tetragonal ZnTiSc2N (P4/mmm), neutral H in an interstitial position (H_i), supercell of 30 atoms; r²SCAN; average DOS within approximately ±0.4 eV of the Fermi level: 0.490 states/eV per atom
monoclinic Al4Pt11Sn (Pm), dopants close together; HSE06; average DOS within approximately ±0.4 eV of the Fermi level: 0.188 states/eV per atom